DFT results

clean Cu(111) surface versus an a-HfO2 surface with 6.7 OH groups per nm², initial uptake of (cyclopentadienyl)tris(dimethylamido)hafnium after the inhibitor 2,2,6,6-tetramethyl-3,5-heptanedione (enol) (100 Pa; a layer with a one-molecule gap in each cell wherever it stays), precursor supplied at 10 Pa; transition-state theory on optB88-vdW//r²SCAN+rVV10 (no better than guessing on published processes) (remark: r2SCAN+rVV10 missed its lab check on sticking probabilities; first steps on ideal surfaces, not a film's selectivity; one patch of a glass that a learned potential made; this approach missed its lab check on selectivity; uptake on Cu(111) may be too high); log10 of the uptake rate on Cu(111) over that on HfO2 (150 °C): 0.0; log10 of the uptake rate on Cu(111) over that on HfO2 (250 °C): 0.0